| Crystal | System | Functional | Hg–O(ligand) distance (mean) [Å] | Hg–O(H) bond length (avg.) [Å] | Average Hg–OH₂ bond length [Å] | Number of hydrogen bonds donated to outer-sphere water molecules | no. of H-bonds accepted from outer H₂O |
|---|---|---|---|---|---|---|---|
| uncharged aqueous species [Hg(NO3)(OH)(H2O)3] | square pyramidal, singlet, ligand bound by 1 O; ligand, in any protonation state: nitrate | B3LYP-D4/C-PCM with 12 explicit outer waters | 2.161 | 2.083 | 2.656 | 7 | 6 |